Formula & Symmetry & System & Theory & Remark & Result & measured \\
\hline
CoAg & Cmmm & - & PBEsol & - & volume 13.9 Å³/atom & - \\
W2Mo & Fmmm & -3% uniaxial strain along [100] & PBE & - & density of states within about 0.2 eV of the Fermi level 0.535 states/eV per atom; energy relative to the unstrained cell 18.96 meV/atom; uniaxial stress, positive in tension -12.66 GPa & - \\
SbAlSe$_2$Te & - & ultrathin sheet & HSE06 & doubtful & ionization potential 5.19 eV & - \\
Sn$_5$MgO$_6$ & #99 & - & SevenNet-0+D3(BJ) (machine-learned potential) & - & formation energy -1.53 eV/atom & - \\
LiAlBr4 & Cmmm & - & PBE+D3(BJ) & - & lowest optical phonon at the zone centre (negative if imaginary) -56.28 cm⁻¹; mean electronic relative permittivity 3.891; long-wavelength refractive index (mean over directions) 1.973 & - \\
AlIn$_3$O$_6$ & #146 & - & PBE & - & shear modulus (Hill average) 72.31 GPa; Young's modulus (Hill average) 189.0 GPa; elastic constant C11 295.8 GPa; elastic constant C12 140.4 GPa; elastic constant C13 97.93 GPa & - \\
Zn$_2$Co$_3$O$_8$ & #186 & - & SevenNet-0+D3(BJ) (machine-learned potential) & - & volume 9.9 Å³/atom & - \\
Sn$_2$STe & #6 & - & PBE & doubtful & electron effective mass 0.19 m_e & - \\
CrCl$_3$ & #148 & on the lattice of CrBr3 & rVV10 & - & lowest optical phonon at the zone centre (negative if imaginary) 95.40 cm⁻¹ & - \\
BiLiO$_3$ & #148 & on the lattice of LiNbO3 & PBE & - & theoretical band gap 1.47 eV & unstrained BiLiO3 (Pccn): band gap 1.63 eV \\
Zn$_5$SSe$_3$Te & #44 & - & HSE06 & - & theoretical band gap 2.19 eV & - \\
AuCd & P63/mmc & - & PET-OMat-S (machine-learned potential) & - & lowest optical phonon at the zone centre (negative if imaginary) 73.03 cm⁻¹ & - \\
Sc2B2SbP3 & Fmm2 & on the lattice of Al2B2SbP3 & PBEsol & - & mean distance to the nearest neighbour 2.112 Å; mean distance from the Sc site to its 4 nearest neighbours 2.472 Å & - \\
HfSi$_3$C$_2$Ge$_2$ & #160 & - & PET-OMat-S (machine-learned potential) & - & shear modulus (Hill average) 27.15 GPa; Young's modulus (Hill average) 75.61 GPa; elastic constant C11 190.7 GPa; elastic constant C12 52.38 GPa; elastic constant C13 109.5 GPa; elastic constant C33 132.0 GPa & - \\
ZrZn$_3$Cs$_2$F$_{12}$ & #166 & - & MS2 & doubtful: it includes the strain energy of another functional's geometry & formation energy -2.75 eV/atom & - \\
wurtzite BeSe & - & - & GFN1-xTB (tight binding) & - & bulk modulus 89 GPa & BeSe (zincblende, F-43m): bulk modulus 92 GPa \\